Simulation summary

Crystal & Symmetry & System & Theory & Remark & Result \\
\hline
BiMg4Pd5 & P4/mmm, tetragonal & - & PBEsol & - & density of states within about 0.2 eV of the Fermi energy 0.376 states/eV per atom; VRH shear modulus G 28.74 GPa; Hill-averaged Young's modulus 79.06 GPa; elastic stiffness constant C11 120.2 GPa; elastic stiffness constant C12 108.9 GPa; elastic stiffness constant C13 86.00 GPa \\
Ge2Ti2V & P4/mbm, tetragonal & (100) slab, 13.1 Å slab & PBEsol & - & calculated bandgap 0.0 eV \\
Nb5Se4 & I4/m, tetragonal & - & PBEsol+DMFT & - & largest persistent d-electron local moment in the paramagnet 0.096 Bohr magnetons; maximum short-time (τ = 0) d-shell moment 1.706 Bohr magnetons \\
Br6Ga2Pb & R3, rhombohedral & V(Br)× (site 2 of 2), 36 atoms per supercell, pure elements as reference & MACE-MPA-0+D3(BJ) (machine-learned potential) & - & formation energy 2.5 eV \\
AlGa7Se6Te2 & P3m1, trigonal & Cl(Se) (site 5 of 6), 1 out of 18 & r²SCAN+D3(BJ) & - & lattice constant a 3.844 angstrom; cell length c 32.54 angstrom; average bond length at the dopant site (3 nearest neighbors) 2.572 angstrom; volume change per atom 0.172 % \\
Sn2Te5 & C2/m, monoclinic & (010) slab, 8.6 Å slab & PBEsol & - & E_vac − E_VBM 4.2 eV \\
θ-Al2Cu & - & Al(Cu)×, supercell size: 24 atoms, chemical potential limit: Al-rich & LAK & doubtful: it includes the strain energy of another functional's geometry & formation energy 0.5 eV \\
F6KMnRb & F-43m, cubic & (110) slab, 11.8 Å slab & r2SCAN & - & net spin moment 0.3 μ_B/atom \\